{"formula": "NO adsorbed on H-terminated Si(111), with one H on each top Si atom", "case": "adsorbed without dissociation, 0.87/nm²", "xc": "r2SCAN+rVV10", "remark": "at best metastable, as a reacted form is lower in r2SCAN+rVV10", "shortest nonbonded distance from adsorbate N to surface H [Å]": 2.56, "largest change in N-O bond length on adsorption [Å]": 0.001}
{"formula": "In-Ga-Zn oxide (amorphous, 1:1:2 metal atomic ratio)", "case": "In atom (bonded to 5 O; 3.43 Å from the defect) at interstitial H (charge -1; as a hydroxyl; nearest metals Zn at 2.5 Å, Zn at 2.6 Å, Ga at 2.9 Å, In at 3.4 Å and Ga at 3.5 Å)", "xc": "r²SCAN", "remark": "such values missed their lab check, which had only other elements; a learned potential made the glass; metals trap two of the electrons, and in HSE06 such forms are almost never as stable as charge +1", "quadrupole coupling C_Q of ¹¹⁵In [MHz]": -149, "field-gradient asymmetry η": 0.12}